Simulation summary

the aqueous equilibrium [AsCl2(OH)] + Cl⁻ + H⁺ ⇌ [AsCl3] + H2O by PBE0-D3(BJ)/SMD//B3LYP-D4 with no outer waters and a literature proton hydration energy (remark: not checked against measurements, and ωB97M-V/SMD's mean absolute error on binding constants is 8.1 log units) → log10 of the equilibrium constant at 25 °C 3.4
CoSi2 (cobalt disilicide) in Fm-3m, #225, freestanding 0.75 nm (110) film, 4 layers of atoms, upper face decorated with ordered fluorine adatoms (5 nm⁻²), J ∥ [1-10], T = 300 K by PBEsol on rescaled r²SCAN geometries (remark: not checked against measurements) → ballistic conductance per width (Fermi level shifted by -0.2 eV) 5.49 G₀/nm, ballistic conductance per width (Fermi level shifted by -0.1 eV) 5.12 G₀/nm, ballistic conductance per width (Fermi level shifted by +0.1 eV) 5.68 G₀/nm, ballistic conductance per width (Fermi level shifted by +0.2 eV) 5.30 G₀/nm
a free-standing (-201) film of 8 cation layers cut from θ (C2/m) Al2O3, indexed on a 11.8 × 2.9 × 5.6 Å cell, bare by one-shot HSE06 on r²SCAN+rVV10 orbitals and geometries (remark: this method missed its lab check; the k-mesh can miss a band edge) → ionisation energy (from the bulk band edge, mean of both faces) 9.14 eV
a-Si2N2O (NH2: 1.7 nm⁻², OH: 3.4 nm⁻², NH: 3.4 nm⁻²), reaction O-H* + Hf(NMe2)4 → O-Hf(NMe2)3* + HNMe2 (with further changes of bonds; Hf(NMe2)4 = tetrakis(dimethylamido)hafnium), 1.18 nm² supercell by optB88-vdW//r²SCAN+rVV10 (remark: r2SCAN+rVV10 missed its lab check on barriers; crowded by its periodic images; its edge-sharing tetrahedra may be unusually reactive; one patch of a glass that a learned potential made; the adsorbed molecule has a nearly broken bond; the slab has a lower form) → activation barrier (from the adsorbed state) -0.06 eV